When BaIn2O4 in Pnma, No. 62 (at 600 K) is calculated with r2SCAN meta-GGA, the median phonon MFP for thermal transport is 14 nm, the median group velocity of heat-carrying phonons is 2.7 km s⁻¹ and the median relaxation time of heat-carrying phonons is 5.2 ps.

When ZnHfN2 in P3m1, No. 156 (at 300 K) is calculated with r2SCAN meta-GGA, the median phonon MFP for thermal transport is 32 nm, the median group velocity of heat-carrying phonons is 3.1 km s⁻¹ and the median relaxation time of heat-carrying phonons is 10 ps.

When tau-MnAl in P4/mmm (at 300 K) is calculated with r2SCAN meta-GGA, the median phonon MFP for thermal transport is 22 nm, the median group velocity of heat-carrying phonons is 3.3 km s⁻¹ and the median relaxation time of heat-carrying phonons is 6.9 ps.

When Mn3Cr3O8 in C2/m, No. 12 (at 300 K) is calculated with r2SCAN+U, the median phonon MFP for thermal transport is 100 nm, the median group velocity of heat-carrying phonons is 3.7 km s⁻¹ and the median relaxation time of heat-carrying phonons is 24 ps.

We ran r2SCAN meta-GGA on Cu2ScAlO4 in P-3m1 (at 300 K) and found that its median phonon MFP for thermal transport is 48 nm, its median group velocity of heat-carrying phonons is 4.1 km s⁻¹ and its median relaxation time of heat-carrying phonons is 11 ps.

We ran r2SCAN+U on La2CoPtO6 in P21/c, No. 14 (at 300 K) and found that its median phonon MFP for thermal transport is 38 nm, its median group velocity of heat-carrying phonons is 2.5 km s⁻¹ and its median relaxation time of heat-carrying phonons is 15 ps.

When perovskite LaRhO3 (at 300 K) is calculated with r2SCAN meta-GGA, the median phonon MFP for thermal transport is 30 nm, the median group velocity of heat-carrying phonons is 2.8 km s⁻¹ and the median relaxation time of heat-carrying phonons is 10 ps.

We ran r2SCAN meta-GGA on Sc2O2(SeO3) in P21/c, No. 14 (at 600 K) and found that its median phonon MFP for thermal transport is 16 nm, its median group velocity of heat-carrying phonons is 3.1 km s⁻¹ and its median relaxation time of heat-carrying phonons is 5.3 ps.